Simulation summary

Calculations on an In atom (bonded to 6 O at 2.10 to 2.53 Å) in amorphous InGaZnO_x (In/Ga/Zn molar ratio 2/1/3) (quenched sample no. 7, free of defects) with r2SCAN meta-GGA (remark: such values missed their lab check, which had only other elements; a learned potential made the glass) yield a quadrupole coupling constant C_Q of ¹¹⁵In of 166 MHz and an electric field gradient asymmetry parameter of 0.81.
Calculations on one Sc atom filling a monovacancy 4.5 Å beneath the Pd(111) surface with rev-vdW-DF2 (remark: this method missed its lab check on pure metals) yield a reaction energy ΔE for host + Sc(s) → Sc-substituted host + Pd(s) of -3.81 eV.
With PBEsol on r2SCAN geometries, we obtain for a Zr(Nb) center in trigonal Nb2N (space group P-31m) (chemical-potential range limited by precipitation of the pure elements or by vacancies forming spontaneously, without other compounds as competing phases) (remark: not checked against measurements) a defect formation energy of dissolved Zr, Nb-rich chemical potentials, bulk Zr reference of -0.53 eV and a defect formation energy of dissolved Zr, N-rich chemical potentials, bulk Zr reference of -2.13 eV.
With r2SCAN+rVV10 on rev-vdW-DF2 geometries, we obtain for an ordered monolayer of the phosphonic acid C12H27O3P (R-PO(OH)2 → RPO3H* + H*, R = dodecyl, H* on a surface anion) on bare tetragonal SrTiO3(001), TiO2-ended (remark: not checked against measurements; a small difference, which magnifies errors; at one density or more, a proton has passed between the heads, so the equation gives their average form) a reaction energy ΔEr per molecule inserted into the monolayer (from 3.30 to 4.95 molecules/nm², negative if downhill) of -2.3 eV.
With r2SCAN+rVV10, we obtain for the band of the bend of CH bonded to two C and Ru (the 2nd highest in wavenumber of 5 such; one mode per cell) at the reacting site before the step O-Ru(C5H5)* + H2O → O-Ru(OH)* + CpH (earlier: RuCp2 binds at O-H and loses Cp as CpH) on (101) surface of α-cristobalite SiO2 with 4.9 Q³ silanols/nm² (lateral cell size 1.6 nm²) (remark: such values missed their lab check in r2SCAN+rVV10) a wave number (harmonic) of 1257 1/cm and a harmonic wavenumber after deuteration (H → D) of 986 1/cm.
With rev-vdW-DF2, we obtain for Ir(acac)(CO)2* → Ir(acac)(CO)* + CO* on Ir(111) with 15.5 Zn per nm² preadsorbed (1.61 nm² cell, acac: acetylacetonate) (remark: this method missed its lab check on clean surfaces' barriers; it binds differently on the clean surface) a change in transition-state energy from the clean surface, with both energies relative to the gas of 2.87 eV.
With HSE06 (partly with r2SCAN force constants) + T-matrix and Boltzmann transport, we obtain for a Si(i) center in cubic BN (space group F-43m) (q = +2, no scattering by free electrons or holes) (remark: the same calculation in r2SCAN missed its lab check on dopants that give free carriers; the defect's scattering is probably a little low; from a small supercell, whose images affect the defect strongly) a critical defect density nc for a 10% loss of lattice thermal conductivity (LTC) at 300 K of 1.5e+18 cm^-3 and a critical defect density nc for a 50% loss of lattice thermal conductivity (LTC) at 300 K of 2.3e+19 cm^-3.
Calculations on the reaction Br* + H* → HBr(g) (recombinative desorption) at the two atoms of the upper terrace's last dimer (Si-Br and Ge-H) on otherwise H-covered Si(001)-2×1 with rebonded SB steps (4.73 nm² cell) with rev-vdW-DF2//r2SCAN+rVV10 (remark: r2SCAN+rVV10 missed its lab check on barriers; a lower path may exist; no saddle was found) yield an activation energy of 2.40 eV.
Calculations on a C atom (in C5H7CuO2; bonded to 3 H and C; one of 2 alike) of the adsorbed product of the step Si-H* + Cu(acac)2 → Si-Cu(acac)* + Hacac on Si(100)-(2×1) with the dangling bond of every dimer atom saturated by one H (adsorbate coverage of 0.85 per nm²) with r2SCAN+rVV10 (remark: the product may have lower forms) yield an interatomic distance between bonded C and H atoms of 1.09 Å, an interatomic distance between bonded C atoms of 1.50 Å and a vertical position with respect to the top non-H surface atom prior to adsorption of 3.8 Å.
With r2SCAN on HSE06 geometries, we obtain for Nb(Hf)-C(O) in monoclinic HfO2 (charge -2, spin 1/2, on the O site with 4 Hf at a mean 2.20 Å, about C1 symmetry, nucleus: O with 3 Hf at 2.12 to 2.22 Å and 1 Nb at 2.22 Å, 2.22 Å from the atom with the most spin) an eQV_zz/h at the ¹⁷O nucleus of -0.96 MHz and a N↑ − N↓ in the atom's Voronoi cell of 0.035 electrons.
With HSE06-D3(BJ) on r2SCAN+rVV10 geometries, we obtain for a bilayer of PtSSe (Se-Pt-S from the bottom) on PtS2 in AbC BaC stacking (sites lettered from the bottom, anions in capitals, strained to a common lattice) (remark: not checked against measurements) an electrostatic potential difference (vacuum above minus vacuum below) of -751.5 mV.
With RPBE//rev-vdW-DF2, we obtain for WOCl4 adsorbed on Si-terminated tetragonal WSi2(112) precovered with 14.5 Si per nm² (1.24 nm² cell) (remark: the same calculation in rev-vdW-DF2 missed its lab check on clean surfaces; the surface itself rearranges; the layer rearranges into a lower form than its reference; the search may have missed a lower arrangement of the layer) an Ead (negative = bound) of -0.20 eV.
With PBEsol on r2SCAN geometries, we obtain for In dissolved interstitially in a-SiCN:H with 21% H (q = +1, mean over supercells) (remark: not checked against measurements; the glass is a bond-switching model; the guest binds to a flaw of the glass in some cells; the glass settles at the lowest site, which raises the barrier; a lower path may be missing) an effective migration barrier over 10 Å, measured from the lowest site of 2.82 eV.
Calculations on H(i)-Nb(W) in 2H-WSe2 (space group P63/mmc) (2H polytype, at the measured lattice, charge 0, atom: W with 1 H at 1.89 Å and 6 Se at 2.52 to 2.56 Å, 1.9 Å from the defect) with PBEsol ΔSCF on r2SCAN geometries (remark: such values missed their lab check, which had only other elements) yield a W 4f binding energy shift with respect to the pristine bulk of 0.29 eV.
With HSE06 hybrid DFT, we obtain for V(C)-Mg(C) in cubic C (space group Fd-3m) (charge -2, spin 1, about D3d symmetry, nucleus: C with 4 C at 1.53 to 1.55 Å, 2.42 Å from the atom with the most spin, mean of 12 alike) an isotropic ¹³C hyperfine coupling constant of 5.48 MHz, a dipolar part of the ¹³C hyperfine interaction, (A∥ − A_iso)/2 of 1.17 MHz, a N↑ − N↓ in the atom's Voronoi cell of 0.015 electrons, a net s-electron spin within the atom's projector augmented-wave sphere of 0.002 electrons and a local p-channel spin population (PAW-sphere projection) of 0.010 electrons.
Calculations on an extra W atom in organosilicate glass (SiCOH) with one methyl group to three Si (charge +1, Fermi level at mid-gap, mean over cells' lowest sites) with HSE06 on r2SCAN geometries (remark: not checked against measurements; the glass is a bond-switching model) yield a solution energy with a gas-phase W atom as reference of -1.98 eV.